Simulation summary

Q: What does N12 give for Fe3 Mn3 Ni1 Pt1 in P4mm (remark: doubtful)?
A: The magnetic moment is 0.72 μB/atom.

Task: estimate the DFT-LDA result for murdochite-type Mg₆MnO₈ (+1% strain along the [001] axis, no transverse cell relaxation).
Answer: magnetic moment 0.20 μB/atom

Task: estimate the DFT-LDA result for FePd2Ag in P4/mmm.
Answer: magnetic moment 0.86 μB/atom

Task: estimate the DFT (PBEsol) result for Mn2 Ni4 Pd1 Pt1 in Pmm2.
Answer: magnetic moment 1.18 μB/atom

Q: What does r2SCAN meta-GGA give for CuAl2O4 in Fd-3m (-1% uniaxial strain along [001])?
A: The magnetic moment is 0.14 μB/atom.

Q: What does HISS give for NbCo6Cu5 in Cmmm (remark: doubtful: it relaxed to a cell whose proportions differ from the given one's by over 8%)?
A: The magnetic moment is 0.84 μB/atom.

Q: What does HSE06 hybrid DFT give for Al1 Co5 Cu1 in I4mm (at the lattice parameters of Co₅NiCu)?
A: The magnetic moment is 1.25 μB/atom.

Q: What does SCAN give for Ni2CoSn in F-43m?
A: The magnetic moment is 0.53 μB/atom.

Task: estimate the BLYP result for Ca1 Co1 P2 Rh1 in I4̄m2.
Answer: magnetic moment 0.11 μB/atom

Q: What does DFT (PBEsol) give for Cu2 Ho1 Ir3 in P6/mmm (at the lattice parameters of HoCo₃Cu₂)?
A: The magnetic moment is 0.62 μB/atom.

Task: estimate the r2SCAN+SOC result for Co4 Ni1 Pd1 in P6̄m2.
Answer: magnetic moment 1.40 μB/atom

Q: What does MS2 give for Hf1 O4 V1 in C2/m (under biaxial strain of +2.4% in the (001) plane)?
A: The magnetic moment is 0.17 μB/atom.

Task: estimate the r2SCAN meta-GGA result for InCrBF6 in P1 (spins up-up-down).
Answer: magnetic moment 0.15 μB/atom

Q: What does r2SCAN meta-GGA give for Cu3 Ni4 in I4/mmm (under biaxial strain of -0.75% in the (001) plane)?
A: The magnetic moment is 0.33 μB/atom.

Task: estimate the r2SCAN meta-GGA result for Ga1 Mo4 Se4 Te4 in F4̄3m (under biaxial strain of -1.5% in the (001) plane).
Answer: magnetic moment 0.08 μB/atom

Q: What does HSE06 hybrid DFT give for NiTa2Cl12 in P-1 (-1.2% uniaxial strain along [100])?
A: The magnetic moment is 0.13 μB/atom.